Task: estimate the r2SCAN with HSE06 band edges result for an yttrium/indium arsenide (001) Schottky contact (remark: this method failed a lab check: a barrier's change between two contacts on one III–V crystal; this method failed a lab check: a barrier's change between two nitrides or other such compounds on Si or Ge).
Answer: φBn -0.895 eV and φBp 1.14 eV